Simulation summary

4H-Ge (P63/mmc, #194), Ru_Ge (site 2 of 2), 1-in-32 replacement
functional: r2SCAN+rVV10
substitution energy: 1.5 eV

1T-TiSe2 (P-3m1, #164), Pb_Ti, 1-in-9 replacement
functional: hybrid DFT (HSE06)
remark: doubtful: it includes the strain energy of another functional's geometry
substitution energy: 4.5 eV

Mo5B2P (Fmmm), Se substituting for P, 1 in 4
functional: hybrid DFT (HSE06)
substitution energy: 2.4 eV

CrTi2NbN4 (P2/m), Hf substituting for Nb, 1 in 4
functional: r2SCAN+rVV10
remark: doubtful: it includes the strain energy of another functional's geometry
substitution energy: -1.6 eV

Pt3In2 (P63/mmc), Ga substituting for In (site 2 of 3), 1 in 16
functional: r2SCAN+SOC
remark: doubtful: it includes the strain energy of another functional's geometry
substitution energy: 0.0 eV

SnTe3 (P4/mmm, #123), As_Sn, 1-in-8 replacement
functional: hybrid DFT (HSE06)
remark: doubtful: it includes the strain energy of another functional's geometry
substitution energy: 1.2 eV

Si4Ge3Sn (C2, #5), Pb_Sn, 1-in-6 replacement
functional: DFT (r2SCAN)
substitution energy: 0.7 eV

TiPt2S5Se (P3m1, #156), Sb_Se, 1-in-4 replacement
functional: HSE06+D3(BJ)
substitution energy: 1.8 eV